First-principles data

With HSE06 on r2SCAN+rVV10 geometries, we obtain for monoclinic P21/c ZrO2 co-doped with Y (12.5%) and Mo (6.25%) on the cation sublattice (stress-free, one quasi-random Zr26Y4Mo2O64 cell) (remark: not checked against measurements) a HOMO energy relative to the polar Pca2_1 phase, anion-aligned of 0.01 eV and a CBM relative to the polar Pca21 phase's CBM, anion-aligned of -0.02 eV.

With ωB97X-D3(BJ), we obtain for the gas-phase oxidative addition Ru(CH2CHCH2)2 + H2 → RuH2(CH2CHCH2)2 a ΔS of reaction at 1 bar and 298 K of -130.8 J/(mol K) and a zero-point energy correction to the reaction enthalpy of 22.4 kJ mol⁻¹.

With DFT-r2SCAN, we obtain for a complex of F on the C site and a Si monovacancy (F_C–V_Si) in 4H-carborundum (No. 186) (4H polytype, charge -1, on the Si site with 4 C at 1.88 to 1.89 Å and the C site with 4 Si at 1.88 to 1.90 Å, atom: C with 3 Si at 1.77 to 1.79 Å, 2.0 Å from the defect) a C Bader charge q (ground state) of -2.64 e and a shift in the QTAIM atomic charge of C from its value in the defect-free crystal of 0.09 e.

With DFT (LDA), we obtain for rocksalt-structured Al0.83Sc0.17N with substitutional Gd at a cation fraction of 16.7% (stress-free, one quasi-random Al32Sc8Gd8N48 cell) (remark: not checked against measurements) an a-axis lattice parameter of 4.294 angstrom.

With rev-vdW-DF2, we obtain for SiH2F(ads) on Si-terminated TiSi2(111), C54 phase (remark: this method missed its lab check) a ΔE_f (vs. HF(g), SiH4(g), H2(g)) of -1.54 eV.

Calculations on orthorhombic scandium monogermanide (ScGe) (No. 63) with RPBE + Boltzmann transport (remark: the same calculation in r2SCAN missed its lab check) yield an a-axis electron mean free path at 295 K, ρλ/ρ_ph of 7.64 nm, a λ_b at 295 K, electron mean free path from (ρλ)_b/ρ_ph,b of 8.44 nm, an electron mean free path λ along c at 295 K, from the ρλ product and the phonon-limited resistivity of 6.40 nm, a λ_e along a (current-weighted, T = 295 K) of 7.84 nm, an electron mean free path along [010], weighted by contribution to the current, at 295 K of 8.64 nm and a current-weighted electron MFP along c at 295 K of 7.03 nm.

With optB88-vdW//r2SCAN+rVV10, we obtain for the reaction [CHO2]* + Ru(tmm)(CO)3 → [CHO2]Ru(tmm)(CO)2* + CO (Ru(tmm)(CO)3 = tricarbonyl(trimethylenemethane)ruthenium) at a full inhibitor layer of HCOOH (bound by HCOOH + NH2* → CHO2* + NH3; 4.3 per nm²), less one molecule per cell, on amorphous Si3N4 with 4.3 NH2 and 4.3 NH per nm² (1.16 nm² cell) (remark: not checked against measurements; its edge-sharing tetrahedra may be unusually reactive; one patch of a glass that a learned potential made; the slab has a lower form) a ΔE‡ relative to the separated reactants of 0.78 eV, an energy barrier with respect to the adsorbed state of 1.57 eV, a reaction energy before product desorption, relative to the separated reactants of 0.28 eV and an overall energy change of reaction from isolated reactants to isolated products of 0.57 eV.

Calculations on the gas-phase dissociation AlMe3(NCMe)⁺ → AlMe2(NCMe) + CH3⁺ (NCMe: acetonitrile) with ωB97M-V//ωB97X-D3(BJ) (remark: not checked against measurements) yield a ΔE_diss(0 K) of 5.27 eV.

With rev-vdW-DF2, we obtain for the surface reaction CoH(PF2)(PF3)2_ads → CoH(PF3)2_ads + PF2_ads at the Al/Co-terminated (110) surface of CoAl (remark: this method missed its lab check; the program warned about an electronic state) a forward barrier E_a,fwd, referenced to the adsorbed reactant of 0.68 eV.

With RPBE on r2SCAN+rVV10 geometries, we obtain for a single Zn atom on free-standing graphene with a double vacancy in its 555-777 reconstruction (remark: not checked against measurements) an E_b for penetration through the sheet, from the landing site of 5.69 eV.

Calculations on O_i in a-In-Zn-O (In:Zn = 1:1) (at a site where it rests at charge 0 as a peroxide ion, with O bonded to Zn at 2.04 Å, In at 2.21 Å, Zn at 2.27 Å, and O bonded to Zn at 2.07 Å, In at 2.17 Å, Zn at 2.28 Å) with HSE06 (relaxed in HSE06) (remark: a learned potential made the glass; not checked against measurements, and a related check on crystals missed; one site in one model) yield an effective correlation energy U_eff of -0.40 eV.

With DFT-r2SCAN, we obtain for a Ga atom (bonded to 4 O; 3.24 Å from the defect) at an O vacancy (charge +2; the missing O was bonded to 2 Ga and 1 Zn; nearest metals Zn at 2.2 Å, Ga at 2.3 Å, Ga at 2.3 Å, Ga at 3.0 Å and Ga at 3.2 Å) in non-crystalline In–Ga–Zn oxide with [In]:[Ga]:[Zn] = 1:2:1 (remark: such values missed their lab check; a learned potential made the glass) a gallium-71 quadrupolar coupling C_Q of 8.9 MHz and a η (EFG) of 0.50.

Calculations on the gas-phase dissociative electron attachment e⁻ + AlMe(OMe)2 → AlMe(OMe)⁻ + OCH3 with CCSD(T)//ωB97X-D3(BJ) (remark: not checked against measurements) yield a 0 K thermochemical limit for the reaction of 3.84 eV.

Calculations on the reaction Al-O + HBr → Al-Br + H-O of one molecule with one Al-O bond in amorphous Al2O3 (at one 1.88 Å bond picked for a low transition state, with the attacked Al bonded to 5 O, and the leaving O to 3 Al at angles of 94° and 131° to the bond) with rev-vdW-DF2 on r2SCAN+rVV10 geometries (remark: the same calculation in r2SCAN+rVV10 missed its lab check on reaction energies; a learned potential made the glass; other bonds change too; the search is unsure in glasses with a metal; the molecule falls apart with no barrier; the attacked bond doesn't fully break) yield an energy of the product minus that of the free molecule plus the empty glass of 0.15 eV.

With HSE06 on r2SCAN geometries, we obtain for an In atom (bonded to 6 O at 2.10 to 2.51 Å) in indium gallium oxide (amorphous, 3 In per 1 Ga) (defect-free, quenched sample 4) (remark: such values missed their lab check, which had only other elements; a learned potential made the glass; the sign means little, as η is near 1) an indium-115 quadrupolar coupling C_Q of -172 MHz.

With rev-vdW-DF2, we obtain for the reaction cyclo[C(C(C)(CH2))CHCC(C)CHCH]* → CH2C(C)C(CHC)CHCHCC* on Ru(10-11) (remark: not checked against measurements) a reaction energy at infinite separation of the adsorbed species of -0.21 eV.

With B2GP-PLYP-D3(BJ)//ωB97X-D3(BJ), we obtain for gaseous ZrClI (name: chloroiodozirconium) (remark: not checked against measurements; a ground state's spin is unsure) an adiabatic electron affinity (AEA) of 1.53 eV.

With scalar-relativistic r2SCAN, we obtain for an isolated N⁰–P⁰ atom pair (lowest electronic state found) an energy of the highest occupied orbital at an internuclear distance of 0.1 Å of -2.71 eV, an energy of the highest occupied orbital at an internuclear distance of 0.125 Å of -1.10 eV, an energy of the highest occupied orbital at an internuclear distance of 0.15 Å of -1.37 eV, an energy of the highest occupied orbital at an internuclear distance of 0.2 Å of -3.04 eV, an energy of the highest occupied orbital at an internuclear distance of 0.25 Å of -4.42 eV and an energy of the highest occupied orbital at an internuclear distance of 0.3 Å of -4.74 eV.

With r2SCAN + T-matrix and Boltzmann transport, we obtain for O on the P site (O_P) in indium monophosphide (InP) (neutral, 1 unpaired electron) (remark: this method missed its lab check; leaves out scattering by the defect's spin or reorientation) a lattice heat conductivity for 1 × 10¹⁷ defects per cubic centimetre at room temperature of 64.2 W/(m K), a κ_L at room temperature with 1 × 10¹⁸ defects/cm³ of 63.7 W/(m K), a lattice thermal conductivity (LTC) with 1 × 10^19 defects/cm^3 at room temperature of 59.9 W/(m K), a lattice thermal conductivity at room temperature for a defect concentration of 1 × 10²⁰ cm⁻³ of 41.9 W/(m K) and a κ_lat(300 K) at a defect concentration of 1×10²¹ cm⁻³ of 20.0 W/(m K).

Calculations on the formation of the NH3⁺/Fe(CO)4⁻ ion pair in electron collisions with free Fe(CO)4(NH3) molecules with r2SCAN-D4//ωB97X-D3(BJ) (remark: not checked against measurements; the double hybrid and the other functionals disagree) yield a 0 K thermochemical limit for the reaction of 8.49 eV.

With LAK on r2SCAN geometries, we obtain for an O atom (bonded to 3 In and 1 Zn; 3.14 Å from the defect) at interstitial H (charge -1; as a hydroxyl; nearest metals In at 2.6 Å, Zn at 2.7 Å, In at 2.7 Å, In at 2.7 Å and Zn at 2.8 Å) in indium zinc oxide (amorphous, 2 In per 1 Zn) (remark: such values missed their lab check; a learned potential made the glass; it may ionize in a larger cell; metals trap two of the electrons, and in HSE06 such forms are almost never as stable as charge +1) a NQCC C_Q for ¹⁷O of -1.63 MHz.

With DFT-HSE06, we obtain for a complex of N on the O site and a H interstitial defect (N_O–H_i) in sinoite (disilicon dinitride oxide) (charge -1, spin 1/2, about Cs symmetry, nucleus: Si with 1 O at 1.63 Å and 3 N at 1.71 to 1.73 Å, 3.02 Å from the atom with the most spin, mean of 2 alike) (remark: this charge is never the stable one; the isotropic part lacks core polarization) a ²⁹Si Fermi contact term of -52.3 MHz and a ²⁹Si dipolar hyperfine coupling T (A∥ = a_iso + 2T) of -2.28 MHz.

With DFT (LDA), we obtain for TiO2 (rutile phase, 8-f.u. supercell, 2 Ti replaced with Hf) (one quasi-random cell, stress-free, space group P1, the ideal rutile cell's axes a ≤ b, single domain at 0 K and fixed strain) (remark: the same calculation in r2SCAN+rVV10 missed its lab check; the cell is polar, so this may be a frozen ferroelectric's response; undoped rutile TiO2 comes out much too soft) an effective dielectric constant along the c axis over a ±1 MV/cm field range of 105, an induced polarization P_ind at E = 1 MV/cm (along c, stiffer polarity) of 8.84 μC/cm2, a stored energy density at 1 MV/cm along c (stiffer field polarity) of 4.39 J/cm³, an induced polarization P_ind at E = 1 MV/cm (along c, softer polarity) of 9.53 μC/cm2 and an energy storage density at 1 MV/cm in the softer direction along the c axis of 4.85 J/cm³.

Calculations on a Si dangling bond (backed by two Si and one Ge, a model of the Pb1 centre) near the interface of SiO2 on Si0.5Ge0.5(001) pseudomorphic to Si (1.0 Å into the Si0.5Ge0.5 from interface 1, total charge +1, reaction: Si-H + H in a bond of the channel → bare Si + H2) with HISS + transition-state theory with a kT/h prefactor (remark: one path at one site in one model; the reactants have a lower arrangement; the same calculation in HSE06 missed its lab check) yield a log10 of the forward rate constant (s⁻¹) from the ZPE-corrected barrier at 125 °C of 3.8 and a log10 of the forward rate constant (s⁻¹) from the ZPE-corrected barrier at 400 °C of 7.8.

With HSE06 on r2SCAN geometries, we obtain for an O atom (bonded to 4 In; 3.77 Å from the defect) at interstitial H (charge +1; as a hydroxyl; nearest metals Zn at 2.4 Å, Ga at 2.5 Å, In at 2.6 Å, In at 2.7 Å and In at 2.7 Å) in non-crystalline In–Ga–Zn oxide with [In]:[Ga]:[Zn] = 2:1:1 (remark: such values missed their lab check; a learned potential made the glass) a NQCC C_Q for ¹⁷O of -2.70 MHz.

Calculations on the gas-phase dissociative electron attachment e⁻ + SbCl2(NMe2) → SbCl(NMe2)⁻ + Cl with CCSD(T)//ωB97X-D3(BJ) (remark: not checked against measurements) yield a 0 K thermochemical limit for the reaction of 1.91 eV.

Calculations on gaseous Nb(OMe)⁺ (quartet, cation of: methoxoniobium) with ωB97X-D3(BJ) yield a ZPVE of 1.136 eV, a min. harmonic vib. freq. of 165 cm^-1 and a highest vibrational frequency in the harmonic approximation of 3200 cm^-1.

Calculations on the combined attack of HF and H3O⁺ on SiF3–OB(OH)2 with Si–O bond rupture in water (molecular model of borosilicate glass) (3 further explicit waters, etchant at 1 mol/L, its parts already together, an alternative to the lowest path found, associative path) with PBE0-D3(BJ)/SMD//B3LYP-D4 (remark: this method missed its lab check) yield an overall free-energy barrier ΔG‡ (25 °C, largest climb from the reactants or any earlier minimum) of 50.7 kJ mol⁻¹.

Calculations on polar orthorhombic (Pca21) ZrO2 with Sc on 6.25% of the cation sites and compensating vacancies on 1.56% of the O sites ((111) film at -2% biaxial strain, one quasi-random Zr30Sc2O63 cell, uniform polarization reversal with the polar and spacer layers swapping roles) with HSE06 on r2SCAN+rVV10 geometries yield a calculated energy band gap (at the transition state) of 5.24 eV.

Calculations on the reaction CH3* + H* → CH4(g) (recombinative desorption) at two bonded surface atoms (Sc-CH3 and N-H) on otherwise unpassivated GaN(10-10) surface (1.32 nm² cell) with transition-state theory on ωB97M-V//r2SCAN+rVV10 (remark: r2SCAN+rVV10 missed its lab check on barriers) yield a lg(k/s⁻¹) at 700 °C of 6.1, a lg(k/s⁻¹) at 900 °C of 7.2 and a lg(k/s⁻¹) at 1100 °C of 7.9.

Calculations on the reaction O-H* + MoO2Cl2 → O-MoO2Cl* + HCl at a full inhibitor layer of pivalic acid (bound by tBuCOOH + OH* → C5H9O2* + H2O; 2.8 per nm²) on amorphous SiO2 surface bearing 4.1 OH groups per nm² (1.45 nm² cell) with ωB97M-V//r2SCAN+rVV10 (remark: not checked against measurements; one patch of a glass that a learned potential made; the slab has a lower form) yield a ΔE‡ relative to the separated reactants of 0.02 eV, an energy barrier with respect to the adsorbed state of 0.72 eV, a reaction energy before product desorption, relative to the separated reactants of -0.26 eV and an overall energy change of reaction from isolated reactants to isolated products of -0.31 eV.

Calculations on an adlayer of CHC on Si-terminated NiSi2(111) (1.15 nm² cell) with rev-vdW-DF2 (remark: the surface itself rearranges) yield a work function of the adsorbate-covered surface at 6.1 per nm² of 4.13 eV, a mean Bader charge per adsorbate at 6.1 per nm² of -2.01 e, a work function of the adsorbate-covered surface at 7.8 per nm² of 3.95 eV, a mean Bader charge per adsorbate at 7.8 per nm² of -2.07 e, a work function of the adsorbate-covered surface at 8.7 per nm² of 3.82 eV and a mean Bader charge per adsorbate at 8.7 per nm² of -2.11 e.